Relaxed structures from a DFT study of interstitial H near the interface of HfSiO4 on Si(001)

They can include metastable forms and reference structures, such as a clean host or a free molecule. Learned potentials proposed many of the starting structures, and made any amorphous part.

A periodic cell (H5Hf19O88Si123, charge +1), relaxed in r2SCAN:
235
Lattice="10.8885 0 0 0 10.8885 0 -1.2979 0.0441 32.6726" pbc="T T T"
O 9.25 1.444 0.134
O 1.207 3.949 0.053
O 3.608 6.831 0.073
Si 0.256 5.241 0.427
Si 4.84 5.785 0.413
Si 5.628 10.254 0.413
Si 8.108 2.518 0.612
Si 7.439 8.661 0.596
Si 10.355 0.359 0.669
Si 2.287 2.898 0.725
Si 2.558 7.941 0.702
Si 6.473 1.252 1.727
Si 9.334 4.202 1.707
Si 6.461 6.887 1.774
Si 3.852 9.541 1.834
Si 3.851 4.166 1.881
Si 9.191 9.582 1.859
Si 1.048 1.428 2.022
Si 1.107 6.743 2.035
Si 5.199 2.7 3.123
Si 7.897 5.505 3.069
Si 2.474 0.01 3.2
Si 7.836 0.034 3.237
Si 10.562 8.185 3.198
Si 10.584 2.863 3.258
Si 5.132 8.163 3.261
Si 2.515 5.453 3.356
Si 3.823 1.385 4.544
Si 9.189 1.453 4.541
Si 6.563 4.104 4.475
Si 9.198 6.833 4.547
Si 1.092 9.537 4.539
Si 1.077 4.133 4.65
Si 6.506 9.542 4.604
Si 3.827 6.844 4.68
Si 10.55 0.022 5.83
Si 5.164 0.043 5.946
Si 2.498 2.764 5.924
Si 7.874 2.788 5.934
Si 5.225 5.445 5.924
Si 10.58 5.508 5.946
Si 2.417 8.205 5.973
Si 7.873 8.179 5.952
Si 0.865 1.585 7.091
Si 6.535 1.402 7.29
Si 3.841 4.118 7.303
Si 9.217 4.154 7.314
Si 1.063 6.84 7.313
Si 6.545 6.804 7.335
Si 3.845 9.523 7.313
Si 9.255 9.562 7.279
H 1.561 0.537 8.063
Si 7.889 0.021 8.635
Si 2.454 5.479 8.637
Si -0.329 2.802 8.697
Si 5.198 2.76 8.655
Si 7.891 5.476 8.721
Si -0.279 8.204 8.657
Si 5.185 8.161 8.697
Si 2.658 10.696 8.945
Si 9.226 1.359 10.023
Si 1.126 4.122 10.019
Si 3.791 6.807 10.05
Si 9.268 6.856 10.049
Si 6.563 9.547 10.035
Si 3.888 1.441 10.081
Si 6.529 4.093 10.072
Si 1.059 9.457 10.131
Si 5.221 0.024 11.411
Si 7.868 2.695 11.422
Si 2.496 2.787 11.402
Si -0.24 5.486 11.374
Si 5.158 5.464 11.416
Si 7.903 8.189 11.428
Si -0.301 10.899 11.391
Si 2.45 8.122 11.48
Si 1.118 1.377 12.645
Si 9.261 4.114 12.666
Si 3.848 9.552 12.738
Si 3.845 4.122 12.84
Si 6.508 6.83 12.772
Si 9.245 9.555 12.81
Si 6.515 1.355 12.865
Si 1.078 6.777 12.855
Si -0.217 2.757 13.937
Si 2.455 0.039 14.017
Si 7.866 5.399 14.047
Si 5.167 2.743 14.249
Si 2.484 5.461 14.231
Si -0.309 8.168 14.174
Si 5.186 8.24 14.158
Si 7.868 10.859 14.226
Si 9.333 1.449 15.303
Si 1.064 4.027 15.436
Si 9.098 6.819 15.439
Si 1.164 9.558 15.407
Si 3.683 1.379 15.514
Si 6.617 4.074 15.582
Si 3.868 6.869 15.566
Si 6.539 9.492 15.698
Si -0.119 0.186 16.612
Si -0.486 5.303 16.597
Si 5.637 5.871 16.726
Si 8.37 2.966 16.805
Si 2.746 8.527 16.837
Si 4.911 10.788 16.833
Si 2.024 2.435 16.901
Si 7.334 7.54 16.898
O 9.369 4.205 17.255
O 0.916 1.258 17.369
O 3.863 9.637 17.515
H 9.987 10.324 17.623
O 0.335 6.19 17.673
O 5.364 0.818 18.115
O 8.211 2.032 18.098
H 5.264 5.508 18.115
O 2.07 8.22 18.29
O 2.382 2.979 18.376
O 7.638 7.537 18.505
Hf 0.581 7.171 19.325
O 3.151 0.642 19.618
Si 4.784 1 19.612
O -0.314 0.45 19.839
O 9.91 8.567 19.776
Hf 3.194 9.421 19.925
Hf 8.838 1.719 19.965
Hf 1.519 2.101 19.999
O 9.814 5.887 20.007
O -0.113 3.263 20.149
O 4.157 7.735 20.081
O 5.09 2.449 20.229
O 4.337 5.048 20.246
O 7.505 0.388 20.304
O 1.949 6.253 20.324
O 8.323 3.638 20.44
Hf 8.243 7.291 20.378
O 1.265 9.209 20.356
Si -0.234 9.844 20.516
O 5.197 10.537 20.479
Si 9.712 4.389 20.722
Si 3.521 6.372 20.733
Si 4.246 3.624 21.008
O 2.704 3.176 21.099
O 7.597 8.989 21.279
Si 6.619 10.363 21.449
O 7.044 6.226 21.659
O 1.388 0.949 21.888
O 9.332 1.664 22.105
O 3.168 9.762 22.061
O -0.632 9.91 22.077
O 9.951 4.731 22.297
O 3.626 6.577 22.312
O 9.296 7.361 22.348
O 4.906 3.884 22.499
O 5.734 9.245 22.612
Si 2.667 0.299 22.722
O 6.912 0.573 22.657
O 3.838 1.354 22.914
Si 8.019 1.673 23.123
Si 9.661 6.035 23.225
Hf 7.347 8.005 23.205
Hf -0.184 0.401 23.32
Hf 6.554 5.041 23.33
Hf 4.135 8.189 23.336
O 7.342 3.116 23.369
O 5.737 6.966 23.91
O 2.081 7.999 24.022
O 8.249 5.907 24.058
O 1.85 10.909 24.108
Hf 4.57 2.684 24.195
O 0.047 6.183 24.183
O 8.906 1 24.352
O 7.837 9.148 24.665
Si 1.346 6.821 24.881
O 5.675 1.311 25.015
O -0.233 10.025 24.959
O 5.619 4.385 25.164
O 2.451 5.67 25.207
O 3.973 9.221 25.166
O 3.008 3.114 25.326
Hf 1.741 9.435 25.724
Hf 8.861 10.327 25.797
Si 2.528 4.393 26.199
O 0.968 7.679 26.203
Si 5.911 1.105 26.578
Si 4.536 9.276 26.687
O 7.447 0.686 26.914
O -1.052 1.185 26.943
O 1.066 4.285 26.921
O 5.662 8.174 27.062
O 5.061 10.739 27.085
Hf 5.714 4.429 27.201
O 1.205 10.623 27.23
O 5.632 2.501 27.306
O 3.586 4.612 27.443
O 8.979 9.179 27.404
O 3.168 9.101 27.524
O 7.629 4.73 27.726
Si 0.21 0.784 27.812
O 1.137 2.024 28.384
O 5.189 6.151 28.635
Si 5.803 7.658 28.619
Hf 8.407 1.111 28.67
Hf 0.602 4.102 28.766
O 9.572 3.223 28.877
Si 8.468 8.904 28.902
Si 8.65 4.616 28.974
O -0.918 5.628 29.046
O 7.384 7.687 29.005
O 3.542 0.851 29.053
O -0.591 0.32 29.181
O 5.254 3.816 29.539
O 7.839 10.281 29.464
Si 2.315 1.705 29.566
O 1.624 5.727 29.627
O 4.905 8.57 29.587
Hf 3.345 9.778 29.632
Hf 3.683 5.052 29.678
O 7.183 2.087 29.79
O -1.088 8.524 29.817
O 2.411 3.317 29.885
O 1.609 8.777 29.907
O 7.729 4.57 30.321
Si 6.555 3.418 30.418
Hf 0.18 7.029 30.364
O 1.578 0.681 30.6
Hf 0.199 10.112 30.721
O 3.84 10.263 31.547
O 3.987 5.397 31.576
O -0.944 6.117 31.705
H 6.571 8.295 31.905
O 6.118 3.217 31.956
O 0.412 8.437 32.046
O -1.035 10.798 32.039
H 1.697 2.233 32.314

A periodic cell (H5Hf19O88Si123, net moment 1 μB), relaxed in r2SCAN:
235
Lattice="10.8885 0 0 0 10.8885 0 -1.2979 0.0441 32.6726" pbc="T T T"
O 1.193 3.96 0.044
O 3.589 6.858 0.047
O 9.239 1.463 0.126
Si 0.245 5.248 0.444
Si 4.816 5.811 0.417
Si 5.613 10.275 0.43
Si 8.097 2.53 0.624
Si 7.412 8.678 0.6
Si 10.339 0.378 0.674
Si 2.272 2.914 0.733
Si 2.542 7.956 0.713
Si 9.322 4.21 1.726
Si 6.472 1.266 1.75
Si 6.444 6.901 1.783
Si 3.833 9.56 1.842
Si 3.834 4.196 1.877
Si 9.166 9.596 1.853
Si 1.031 1.443 2.029
Si 1.098 6.751 2.047
Si 5.185 2.737 3.11
Si 7.882 5.517 3.083
Si 2.456 0.028 3.211
Si 10.527 8.195 3.18
Si 7.844 0.048 3.267
Si 10.573 2.872 3.284
Si 5.116 8.179 3.268
Si 2.502 5.46 3.378
Si 3.797 1.448 4.525
Si 6.556 4.111 4.488
Si 1.039 9.551 4.518
Si 9.213 1.446 4.593
Si 9.186 6.844 4.558
Si 6.491 9.552 4.614
Si 1.076 4.131 4.678
Si 3.824 6.857 4.693
Si 5.148 0.113 5.89
Si 10.605 0.053 5.905
Si 7.872 2.79 5.948
Si 5.211 5.447 5.94
Si 2.354 8.213 5.919
Si 2.439 2.734 5.971
Si 10.573 5.513 5.956
Si 7.861 8.193 5.964
Si 3.533 9.835 7.094
Si 1.054 1.392 7.324
Si 6.518 1.41 7.302
Si 3.825 4.104 7.296
Si 9.254 4.117 7.332
Si 6.6 6.747 7.338
Si 1.054 6.853 7.324
Si 9.257 9.566 7.277
H 4.497 8.869 7.979
Si 7.889 0.024 8.633
Si 2.45 5.474 8.633
Si 2.379 0.086 8.732
Si -0.288 2.756 8.679
Si 5.178 2.761 8.67
Si 7.93 5.436 8.731
Si -0.291 8.214 8.67
Si 5.411 7.928 8.936
Si 3.842 1.405 10.035
Si 9.225 1.371 10.026
Si 1.118 4.115 10.021
Si 6.525 4.09 10.075
Si 3.772 6.753 10.105
Si 9.271 6.851 10.056
Si 1.073 9.525 10.06
Si 6.617 9.558 10.093
Si 5.195 0.031 11.388
Si 7.862 2.693 11.424
Si 2.509 2.781 11.388
Si -0.233 5.488 11.376
Si 2.435 8.169 11.436
Si -0.307 10.892 11.381
Si 5.159 5.437 11.45
Si 7.933 8.185 11.465
Si 1.118 1.377 12.63
Si 9.261 4.113 12.664
Si 3.847 9.552 12.727
Si 1.09 6.8 12.833
Si 6.511 6.827 12.783
Si 9.273 9.553 12.834
Si 6.505 1.344 12.854
Si 3.848 4.092 12.86
Si -0.215 2.754 13.93
Si 2.454 0.039 14.007
Si 7.872 5.396 14.054
Si 2.487 5.467 14.215
Si -0.286 8.166 14.192
Si 5.183 8.241 14.155
Si 7.869 10.857 14.222
Si 5.171 2.721 14.264
Si 9.336 1.447 15.301
Si 1.067 4.032 15.425
Si 9.107 6.817 15.446
Si 1.179 9.565 15.42
Si 3.678 1.364 15.523
Si 6.62 4.067 15.585
Si 3.872 6.865 15.563
Si 6.537 9.492 15.697
Si -0.112 0.193 16.618
Si -0.483 5.295 16.599
Si 5.642 5.868 16.724
Si 8.374 2.963 16.802
Si 2.756 8.521 16.841
Si 4.911 10.781 16.842
Si 2.025 2.443 16.897
Si 7.336 7.54 16.896
O 9.378 4.195 17.265
O 0.909 1.276 17.391
O 3.872 9.626 17.551
H 9.994 10.33 17.629
O 0.339 6.173 17.689
O 5.364 0.82 18.122
O 8.209 2.033 18.102
H 5.27 5.513 18.116
O 2.08 8.205 18.299
O 2.386 2.989 18.377
O 7.633 7.539 18.51
Hf 0.58 7.169 19.325
O 3.148 0.645 19.623
Si 4.78 1.002 19.615
O -0.32 0.454 19.843
O 9.909 8.566 19.781
Hf 3.194 9.418 19.903
Hf 8.833 1.724 19.962
Hf 1.511 2.099 19.979
O 9.807 5.889 20.015
O 4.151 7.735 20.113
O 5.086 2.45 20.237
O -0.119 3.265 20.152
O 7.503 0.39 20.308
O 4.324 5.05 20.26
O 1.937 6.257 20.346
O 1.266 9.222 20.348
O 8.317 3.641 20.448
Hf 8.237 7.294 20.376
Si -0.235 9.847 20.515
O 5.194 10.54 20.482
Si 9.707 4.391 20.725
Si 3.509 6.371 20.753
Si 4.233 3.621 21.013
O 2.693 3.169 21.097
O 7.593 8.992 21.282
Si 6.615 10.367 21.451
O 7.036 6.229 21.664
O 1.379 0.952 21.889
O 9.328 1.667 22.109
O 3.163 9.765 22.061
O -0.633 9.909 22.077
O 9.947 4.733 22.302
O 3.616 6.567 22.335
O 9.288 7.364 22.356
O 4.894 3.883 22.506
O 5.731 9.251 22.616
Si 2.658 0.301 22.719
O 6.907 0.579 22.66
O 3.827 1.358 22.922
Si 8.014 1.679 23.125
Si 9.652 6.036 23.23
Hf 7.34 8.009 23.207
Hf -0.19 0.403 23.318
Hf 6.543 5.045 23.333
Hf 4.124 8.198 23.332
O 7.337 3.123 23.37
O 5.731 6.973 23.913
O 2.07 8.005 24.023
O 8.241 5.905 24.064
O 1.843 10.911 24.108
Hf 4.556 2.69 24.203
O 0.037 6.186 24.189
O 8.899 1.007 24.355
O 7.833 9.152 24.668
Si 1.336 6.828 24.884
O 5.669 1.319 25.018
O -0.242 10.031 24.96
O 5.609 4.389 25.169
O 2.439 5.677 25.212
O 3.967 9.223 25.165
O 2.992 3.121 25.332
Hf 1.735 9.443 25.728
Hf 8.855 10.335 25.8
Si 2.516 4.401 26.207
O 0.957 7.687 26.204
Si 5.902 1.111 26.581
Si 4.523 9.282 26.69
O 7.438 0.694 26.919
O -1.063 1.195 26.946
O 1.055 4.297 26.931
O 5.652 8.182 27.064
O 5.051 10.745 27.084
Hf 5.702 4.436 27.212
O 1.197 10.643 27.221
O 5.618 2.507 27.307
O 3.577 4.621 27.445
O 8.972 9.184 27.407
O 3.154 9.111 27.522
O 7.619 4.735 27.731
Si 0.202 0.795 27.815
O 1.125 2.036 28.389
O 5.179 6.162 28.638
Si 5.793 7.668 28.622
Hf 8.399 1.119 28.677
Hf 0.591 4.115 28.778
O 9.561 3.228 28.884
Si 8.464 8.909 28.906
Si 8.639 4.622 28.982
O 7.376 7.696 29.004
O 3.53 0.864 29.053
O -0.93 5.633 29.054
O -0.598 0.323 29.18
O 5.244 3.827 29.54
O 7.832 10.287 29.464
Si 2.304 1.716 29.571
O 1.613 5.738 29.634
O 4.898 8.585 29.586
Hf 3.671 5.065 29.691
Hf 3.338 9.796 29.655
O 7.167 2.096 29.786
O -1.094 8.53 29.821
O 2.401 3.329 29.889
O 1.606 8.793 29.921
O 7.716 4.576 30.325
Si 6.541 3.424 30.426
Hf 0.173 7.04 30.392
O 1.567 0.693 30.603
Hf 0.187 10.124 30.736
O 3.975 5.419 31.577
O 3.833 10.287 31.553
O -0.958 6.127 31.715
H 6.534 8.312 31.904
O 6.102 3.223 31.961
O -1.054 10.822 32.033
O 0.388 8.455 32.056
H 1.685 2.25 32.323

A periodic cell (H5Hf19O88Si123, charge -1), relaxed in r2SCAN:
235
Lattice="10.8885 0 0 0 10.8885 0 -1.2979 0.0441 32.6726" pbc="T T T"
O 1.19 3.964 0.045
O 3.576 6.862 0.032
O 9.234 1.467 0.122
Si 4.804 5.818 0.428
Si 5.608 10.28 0.442
Si 0.239 5.249 0.457
Si 8.093 2.532 0.632
Si 7.402 8.683 0.613
Si 10.331 0.382 0.682
Si 2.266 2.921 0.746
Si 2.538 7.959 0.723
Si 9.316 4.211 1.737
Si 6.468 1.272 1.759
Si 6.433 6.906 1.796
Si 3.828 4.205 1.889
Si 3.827 9.563 1.851
Si 9.158 9.601 1.862
Si 1.025 1.446 2.037
Si 1.091 6.755 2.055
Si 5.179 2.741 3.119
Si 7.876 5.521 3.093
Si 2.451 0.03 3.219
Si 10.523 8.202 3.189
Si 7.838 0.054 3.278
Si 10.568 2.874 3.296
Si 5.111 8.184 3.284
Si 2.496 5.468 3.389
Si 3.796 1.444 4.535
Si 6.553 4.112 4.497
Si 1.042 9.552 4.53
Si 9.207 1.448 4.608
Si 9.185 6.846 4.567
Si 6.489 9.558 4.629
Si 1.075 4.135 4.691
Si 3.816 6.862 4.71
Si 5.137 0.115 5.9
Si 10.606 0.055 5.913
Si 5.21 5.451 5.944
Si 2.351 8.225 5.931
Si 2.439 2.732 5.978
Si 7.868 2.793 5.959
Si 10.573 5.517 5.965
Si 7.857 8.193 5.968
Si 3.523 9.847 7.104
Si 1.06 1.388 7.33
Si 6.516 1.408 7.309
Si 3.825 4.107 7.302
Si 9.252 4.121 7.343
Si 6.6 6.747 7.342
Si 1.056 6.855 7.332
Si 9.254 9.567 7.282
H 4.496 8.868 7.992
Si 7.885 0.024 8.633
Si 2.451 5.477 8.634
Si 2.378 0.09 8.737
Si -0.286 2.755 8.675
Si 5.178 2.759 8.675
Si 7.925 5.444 8.731
Si -0.287 8.214 8.674
Si 5.427 7.911 8.944
Si 3.841 1.403 10.041
Si 9.224 1.369 10.024
Si 1.121 4.116 10.019
Si 6.528 4.094 10.076
Si 3.78 6.75 10.105
Si 9.267 6.853 10.058
Si 1.077 9.528 10.065
Si 6.62 9.552 10.092
Si 5.201 0.032 11.379
Si 7.863 2.691 11.416
Si 2.509 2.784 11.383
Si 5.163 5.444 11.444
Si -0.229 5.49 11.368
Si 2.436 8.166 11.425
Si -0.307 10.893 11.375
Si 7.928 8.186 11.459
Si 1.123 1.373 12.621
Si 9.266 4.112 12.657
Si 3.852 9.549 12.716
Si 6.514 1.339 12.85
Si 1.098 6.797 12.827
Si 6.517 6.825 12.781
Si 9.274 9.549 12.83
Si 3.856 4.091 12.854
Si -0.208 2.75 13.918
Si 2.461 0.036 13.993
Si 7.879 5.395 14.045
Si 5.192 8.239 14.146
Si 2.494 5.465 14.206
Si -0.275 8.165 14.185
Si 7.876 10.856 14.219
Si 5.177 2.711 14.257
Si 9.347 1.446 15.296
Si 1.074 4.029 15.415
Si 9.115 6.814 15.438
Si 1.19 9.567 15.417
Si 3.682 1.355 15.516
Si 6.627 4.063 15.573
Si 3.88 6.862 15.554
Si 6.543 9.488 15.692
Si -0.099 0.197 16.616
Si -0.477 5.288 16.587
Si 5.649 5.864 16.712
Si 8.38 2.962 16.79
Si 2.765 8.515 16.829
Si 4.916 10.778 16.836
Si 2.034 2.443 16.886
Si 7.341 7.535 16.883
O 9.386 4.19 17.264
O 0.917 1.28 17.41
O 3.877 9.622 17.564
H 10.007 10.332 17.628
O 0.341 6.16 17.691
O 5.367 0.821 18.12
O 8.209 2.039 18.1
H 5.278 5.508 18.105
O 2.093 8.193 18.295
O 2.397 2.993 18.37
O 7.636 7.535 18.507
Hf 0.584 7.165 19.312
O 3.15 0.644 19.623
Si 4.782 1.002 19.61
O -0.32 0.455 19.84
O 9.914 8.563 19.778
Hf 8.834 1.727 19.95
Hf 3.198 9.412 19.869
Hf 1.51 2.092 19.951
O 9.807 5.888 20.014
O -0.12 3.262 20.145
O 4.151 7.732 20.129
O 5.087 2.448 20.239
O 7.509 0.39 20.305
O 4.319 5.048 20.265
O 1.273 9.231 20.333
O 1.932 6.256 20.351
Hf 8.24 7.293 20.364
O 8.317 3.641 20.452
Si -0.23 9.847 20.507
O 5.199 10.539 20.477
Si 9.71 4.389 20.721
Si 3.504 6.368 20.76
Si 4.226 3.615 21.011
O 2.688 3.16 21.086
O 7.595 8.991 21.277
Si 6.618 10.367 21.443
O 7.036 6.229 21.662
O 1.376 0.95 21.884
O 9.33 1.666 22.108
O 3.165 9.765 22.055
O -0.628 9.905 22.07
O 9.953 4.731 22.299
O 3.61 6.559 22.343
O 9.287 7.363 22.357
O 4.887 3.88 22.505
O 5.734 9.251 22.612
Si 2.657 0.299 22.71
O 6.908 0.578 22.655
O 3.823 1.358 22.924
Si 8.014 1.679 23.12
Si 9.65 6.034 23.226
Hf 7.339 8.008 23.199
Hf -0.19 0.402 23.309
Hf 6.538 5.047 23.326
Hf 4.12 8.203 23.319
O 7.333 3.121 23.366
O 5.73 6.974 23.905
O 2.067 8.005 24.021
O 8.24 5.896 24.06
O 1.843 10.907 24.101
Hf 4.554 2.689 24.203
O 0.034 6.185 24.189
O 8.896 1.006 24.353
O 7.837 9.148 24.664
Si 1.332 6.829 24.882
O 5.667 1.316 25.017
O -0.244 10.032 24.956
O 5.607 4.389 25.17
O 2.433 5.678 25.214
O 3.969 9.221 25.158
O 2.989 3.123 25.331
Hf 1.736 9.444 25.724
Hf 8.855 10.335 25.797
Si 2.514 4.402 26.209
O 0.951 7.691 26.2
Si 5.901 1.108 26.58
Si 4.519 9.278 26.686
O 7.437 0.694 26.919
O -1.064 1.196 26.948
O 1.055 4.296 26.935
O 5.648 8.177 27.06
O 5.051 10.74 27.082
Hf 5.698 4.433 27.216
O 1.2 10.655 27.208
O 5.61 2.504 27.304
O 3.577 4.623 27.443
O 8.974 9.185 27.405
O 3.147 9.111 27.512
O 7.617 4.73 27.732
Si 0.202 0.796 27.816
O 1.121 2.037 28.395
O 5.178 6.162 28.64
Si 5.793 7.667 28.619
Hf 8.401 1.116 28.679
Hf 0.589 4.118 28.784
O 9.559 3.224 28.886
Si 8.468 8.907 28.906
Si 8.638 4.618 28.984
O 7.377 7.695 28.996
O 3.524 0.866 29.055
O -0.932 5.629 29.055
O -0.596 0.316 29.178
O 5.243 3.828 29.539
O 7.832 10.284 29.462
Si 2.3 1.718 29.578
O 1.611 5.739 29.637
O 4.899 8.588 29.579
Hf 3.67 5.067 29.703
Hf 3.34 9.8 29.669
O 7.163 2.096 29.777
O -1.093 8.527 29.822
O 2.4 3.331 29.892
O 1.609 8.8 29.926
O 7.713 4.572 30.325
Si 6.538 3.42 30.429
Hf 0.174 7.042 30.413
O 1.563 0.699 30.61
Hf 0.184 10.128 30.75
O 3.968 5.422 31.583
O 3.831 10.288 31.555
O -0.961 6.125 31.72
H 6.52 8.318 31.914
O 6.099 3.218 31.96
O -1.065 10.829 32.032
O 0.38 8.46 32.06
H 1.683 2.259 32.334

A periodic cell (H5Hf19O88Si123, charge +1), relaxed in r2SCAN:
235
Lattice="10.8885 0 0 0 10.8885 0 -1.2979 0.0441 32.6726" pbc="T T T"
O 9.258 1.435 0.137
O 1.213 3.939 0.057
O 3.613 6.824 0.076
Si 0.263 5.23 0.435
Si 4.845 5.777 0.414
Si 5.642 10.25 0.422
Si 8.117 2.51 0.619
Si 7.448 8.652 0.598
Si 10.366 0.354 0.672
Si 2.29 2.882 0.726
Si 2.562 7.932 0.706
Si 6.496 1.24 1.746
Si 9.343 4.188 1.72
Si 6.471 6.875 1.773
Si 3.857 9.535 1.833
Si 3.862 4.146 1.874
Si 9.209 9.568 1.852
Si 1.051 1.421 2.034
Si 1.12 6.728 2.043
Si 5.206 2.689 3.128
Si 7.902 5.493 3.074
Si 7.886 0.031 3.246
Si 10.569 8.173 3.199
Si 2.481 10.89 3.206
Si 10.591 2.853 3.279
Si 5.14 8.154 3.253
Si 2.517 5.414 3.354
Si 6.575 4.087 4.481
Si 1.084 9.539 4.539
Si 3.81 1.395 4.55
Si 9.235 1.429 4.588
Si 9.208 6.82 4.55
Si 6.541 9.524 4.577
Si 1.093 4.105 4.675
Si 3.845 6.808 4.657
Si 10.611 0.026 5.906
Si 5.213 0.062 5.892
Si 7.886 2.774 5.943
Si 5.231 5.424 5.929
Si 2.393 8.15 5.923
Si 2.466 2.722 5.973
Si 10.586 5.493 5.951
Si 7.881 8.167 5.952
Si 4.017 9.343 7.099
Si 1.039 1.404 7.306
Si 6.532 1.405 7.309
Si 3.828 4.109 7.296
Si 9.245 4.122 7.326
Si 1.053 6.834 7.33
Si 6.574 6.768 7.33
Si 9.249 9.56 7.276
H 3.23 10.218 8.165
Si 7.89 0.025 8.642
Si 2.444 5.469 8.642
Si -0.3 2.765 8.696
Si 5.173 2.767 8.663
Si 7.911 5.449 8.727
Si 5.217 8.121 8.701
Si -0.303 8.212 8.662
Si 2.213 0.244 8.956
Si 9.203 1.388 10.035
Si 1.097 4.135 10.031
Si 3.759 6.824 10.043
Si 6.541 9.57 10.032
Si 3.843 1.48 10.103
Si 6.506 4.106 10.075
Si 9.247 6.865 10.055
Si 0.998 9.511 10.126
Si -0.357 0.034 11.421
Si 5.176 0.041 11.4
Si 7.838 2.715 11.431
Si 2.474 2.834 11.434
Si -0.261 5.506 11.383
Si 5.133 5.489 11.416
Si 7.875 8.206 11.43
Si 2.424 8.177 11.451
Si 1.093 1.398 12.654
Si 9.238 4.13 12.673
Si 3.823 9.572 12.741
Si 1.061 6.817 12.839
Si 6.486 6.846 12.776
Si 9.204 9.568 12.829
Si 6.479 1.37 12.859
Si 3.827 4.159 12.861
Si -0.242 2.776 13.948
Si 2.431 0.057 14.022
Si 7.844 5.415 14.053
Si 2.458 5.5 14.233
Si -0.332 8.187 14.178
Si 5.162 8.258 14.159
Si 7.829 10.88 14.233
Si 5.145 2.762 14.256
Si 9.301 1.467 15.306
Si 1.043 4.054 15.437
Si 9.075 6.836 15.443
Si 1.138 9.578 15.413
Si 3.658 1.399 15.519
Si 6.595 4.091 15.591
Si 3.846 6.894 15.573
Si 6.509 9.51 15.705
Si -0.147 0.207 16.614
Si -0.509 5.322 16.602
Si 5.613 5.89 16.73
Si 8.349 2.983 16.814
Si 2.722 8.549 16.843
Si 4.886 10.808 16.839
Si 2 2.458 16.903
Si 7.312 7.559 16.904
O 9.35 4.222 17.261
O 0.886 1.285 17.364
O 3.837 9.661 17.524
H 9.962 10.347 17.629
O 0.314 6.21 17.677
O 5.347 0.836 18.12
O 8.196 2.049 18.108
H 5.24 5.528 18.119
O 2.051 8.235 18.296
O 2.362 2.992 18.382
O 7.622 7.552 18.51
Hf 0.567 7.183 19.332
O 3.138 0.657 19.628
Si 4.771 1.014 19.619
O -0.323 0.464 19.846
O 9.897 8.581 19.782
Hf 3.181 9.434 19.93
Hf 8.827 1.732 19.973
Hf 1.507 2.116 20.009
O 9.801 5.899 20.014
O 4.143 7.748 20.081
O 5.079 2.462 20.236
O -0.126 3.276 20.157
O 7.495 0.399 20.31
O 4.328 5.061 20.251
O 1.938 6.262 20.325
Hf 8.23 7.303 20.382
O 1.253 9.22 20.366
O 8.31 3.65 20.451
Si -0.245 9.856 20.523
O 5.187 10.55 20.483
Si 9.699 4.402 20.73
Si 3.509 6.385 20.734
Si 4.236 3.638 21.016
O 2.694 3.191 21.107
O 7.587 9.001 21.284
Si 6.609 10.374 21.454
O 7.035 6.237 21.664
O 1.379 0.962 21.898
O 9.322 1.676 22.113
O 3.158 9.773 22.067
O -0.643 9.922 22.084
O 9.941 4.743 22.304
O 3.615 6.589 22.314
O 9.286 7.374 22.355
O 4.898 3.897 22.505
O 5.724 9.256 22.617
Si 2.659 0.31 22.729
O 6.904 0.583 22.663
O 3.832 1.364 22.92
Si 8.01 1.681 23.132
Si 9.652 6.048 23.232
Hf 7.337 8.016 23.21
Hf -0.191 0.411 23.329
Hf 6.546 5.052 23.335
Hf 4.126 8.198 23.339
O 7.328 3.123 23.378
O 5.728 6.976 23.913
O 2.073 8.005 24.027
O 8.24 5.919 24.065
O 1.845 10.918 24.116
Hf 4.573 2.69 24.2
O 0.038 6.193 24.19
O 8.898 1.008 24.36
O 7.828 9.156 24.672
Si 1.339 6.826 24.887
O 5.675 1.313 25.021
O -0.238 10.031 24.964
O 5.617 4.394 25.171
O 2.443 5.674 25.211
O 3.966 9.223 25.173
O 3.011 3.119 25.33
Hf 1.738 9.44 25.73
Hf 8.857 10.333 25.803
Si 2.527 4.397 26.204
O 0.965 7.684 26.21
Si 5.909 1.107 26.584
Si 4.533 9.277 26.694
O 7.445 0.691 26.924
O 1.067 4.285 26.928
O -1.053 1.187 26.951
O 5.66 8.174 27.067
O 5.063 10.739 27.088
Hf 5.715 4.432 27.207
O 1.202 10.622 27.238
O 5.626 2.505 27.309
O 3.586 4.617 27.447
O 8.979 9.183 27.41
O 3.168 9.104 27.534
O 7.63 4.726 27.732
Si 0.209 0.784 27.819
O 1.139 2.022 28.388
O 5.192 6.15 28.641
Si 5.804 7.658 28.624
Hf 8.407 1.109 28.68
Hf 0.603 4.099 28.773
O 9.572 3.22 28.886
Si 8.471 8.903 28.907
Si 8.65 4.612 28.982
O 7.386 7.687 29.007
O 3.552 0.852 29.053
O -0.918 5.625 29.053
O -0.59 0.32 29.189
O 5.254 3.815 29.547
O 7.842 10.279 29.474
Si 2.322 1.702 29.565
O 1.624 5.723 29.635
O 4.908 8.571 29.594
Hf 3.349 9.781 29.642
Hf 3.684 5.051 29.681
O 7.181 2.085 29.797
O -1.083 8.52 29.819
O 2.413 3.314 29.89
O 1.617 8.77 29.919
O 7.729 4.567 30.328
Si 6.555 3.415 30.427
Hf 0.181 7.022 30.373
O 1.591 0.668 30.593
Hf 0.205 10.104 30.722
O 3.993 5.393 31.577
O 3.855 10.269 31.555
O -0.942 6.107 31.714
H 6.577 8.287 31.905
O 6.123 3.211 31.966
O -1.018 10.801 32.043
O 0.412 8.429 32.053
H 1.687 2.209 32.312
